First-principles data

We ran r2SCAN meta-GGA on La3IrO7 (No. 63) and found that its atomization energy per atom with SOC is 6.31 eV atom⁻¹.
When ScTaO4 (Pnc2) is calculated with r2SCAN meta-GGA, the atomization energy per atom with SOC is 7.28 eV atom⁻¹.
We ran r2SCAN meta-GGA on Sc3IrO7 (No. 20) and found that its atomization energy per atom with SOC is 6.32 eV atom⁻¹.
When CaHfO3 (No. 167) is calculated with r2SCAN meta-GGA, the atomization energy per atom with SOC is 6.95 eV atom⁻¹.
We ran r2SCAN meta-GGA on Li2Ta4O11 (R-3c) and found that its atomization energy per atom with SOC is 6.77 eV atom⁻¹.
We ran r2SCAN meta-GGA on LaWN3 (R3c) and found that its atomization energy per atom with SOC is 6.37 eV atom⁻¹.
We ran r2SCAN meta-GGA on MgNbOsAl (No. 216) and found that its atomization energy per atom with SOC is 5.23 eV atom⁻¹.
When Ca3Ta2O8 (I41/a) is calculated with r2SCAN meta-GGA, the atomization energy per atom with SOC is 6.69 eV atom⁻¹.
When WO3 (No. 62) is calculated with r2SCAN meta-GGA, the atomization energy per atom with SOC is 6.29 eV atom⁻¹. As measured, WO3 (P21/c) has a cohesive energy of 2439.8 kJ/mol (enthalpy of atomisation at 298.15 K).
We ran r2SCAN meta-GGA on WN2 (No. 227) and found that its atomization energy per atom with SOC is 6.01 eV atom⁻¹.
We ran r2SCAN+rVV10 on TaOF3 (Cmcm) and found that its atomization energy per atom with SOC is 6.12 eV atom⁻¹.
When CuTa2F12 (No. 2) is calculated with r2SCAN+rVV10, the atomization energy per atom with SOC is 5.22 eV atom⁻¹.